Computed values

With scalar-relativistic r2SCAN, we obtain for an isolated pair of neutral Ti and Br atoms (lowest electronic state found) an energy of the next electron configuration found above the lowest (2 Å apart) of 0.01 eV and an energy of the next electron configuration found above the lowest (2.2 Å apart) of 0.01 eV.
Calculations on vacancy-assisted Ga migration in nickel monoaluminide in Pm-3m, #221 (on Al's site, paired with a vacancy of Al) with r2SCAN yield a Bader charge of Ga (in the lowest state) of 0.07 e, a magnetic moment of Ga (in the lowest state) of 0.0 μB, a relaxation volume (in the lowest state) of -6.4 Å³, a shortest Ga-Ni distance (in the lowest state) of 2.48 Å and a shortest Ga-Al distance (in the lowest state) of 2.78 Å.
Calculations on antipolar orthorhombic (Pbca) HfO2 with La on 3.12% of the cation sites, Gd on 3.12% of the cation sites and compensating vacancies on 1.56% of the O sites (stress-free, one quasi-random Hf30LaGdO63 cell) with r2SCAN+rVV10 (remark: not checked against measurements) yield an energy relative to the polar Pca21 phase of -17.7 meV per formula unit.
With LAK on r2SCAN geometries, we obtain for an O atom (bonded to 2 In and 1 Ga; 3.03 Å from the defect) at interstitial H (charge -1; as a hydroxyl; nearest metals Ga at 2.3 Å, Ga at 2.8 Å, In at 2.9 Å, Zn at 2.9 Å and In at 3.3 Å) in amorphous In-Ga-Zn-O (In:Ga:Zn = 2:2:1) (remark: such values missed their lab check; a learned potential made the glass; metals trap two of the electrons, and in HSE06 such forms are almost never as stable as charge +1; includes a lasting rearrangement of the glass) a quadrupole coupling C_Q of ¹⁷O of 5.39 MHz.